Computed values

Q: What does r2SCAN on HSE06 geometries give for Be on Ga's site next to a vacancy of Ga in wurtzite GaN (space group P63mc) (charge -2, spin 1, about C1 symmetry, nucleus: Ga with 4 N at 1.92 to 1.97 Å, 1.92 Å from the atom with the most spin) (remark: the isotropic part lacks core polarization; in a test radical the isotropic part was over 25% off the all-electron value)?
A: The isotropic ⁶⁹Ga hyperfine coupling a is -61.7 MHz and the axial ⁶⁹Ga hyperfine coupling b (A∥ = a + 2b) is 1.01 MHz.

Q: What does DD-PBE0 on HSE06 geometries give for the (Sn(Ga)–Ca(Ga)) defect complex in β-gallium oxide (space group C2/m) (charge +1, spin 1/2, on the Ga site with 6 O at a mean 2.00 Å and the Ga site with 6 O at a mean 2.00 Å, about C1 symmetry, nucleus: Ga with 6 O at 1.94 to 2.08 Å, 4.38 Å from the atom with the most spin) (remark: the isotropic part lacks core polarization)?
A: The isotropic ⁶⁹Ga hyperfine coupling a is -9.12 MHz and the axial ⁶⁹Ga hyperfine coupling b (A∥ = a + 2b) is 0.77 MHz.

Task: estimate the HSE06 result for As on Ga's site next to Te on As's site in zinc-blende GaAs (space group F-43m) (charge 0, spin 1/2, about C3v symmetry, nucleus: Ga with 4 As at 2.45 to 2.46 Å, 8.11 Å from the atom with the most spin, mean of 6 alike) (remark: the isotropic part lacks core polarization).
Answer: isotropic ⁶⁹Ga hyperfine coupling a 51.3 MHz and axial ⁶⁹Ga hyperfine coupling b (A∥ = a + 2b) 1.03 MHz

Task: estimate the DD-PBE0 on HSE06 geometries result for the point defect Ge(P) in zinc blende gallium phosphide (space group F-43m) (charge 0, spin 1/2, about C1 symmetry, nucleus: Ga with 3 P at 2.36 to 2.37 Å and 1 Ge at 2.38 Å, 2.38 Å from the atom with the most spin) (remark: sensitive to the k-mesh; the isotropic part lacks core polarization).
Answer: isotropic ⁶⁹Ga hyperfine coupling a -39.7 MHz and axial ⁶⁹Ga hyperfine coupling b (A∥ = a + 2b) -0.77 MHz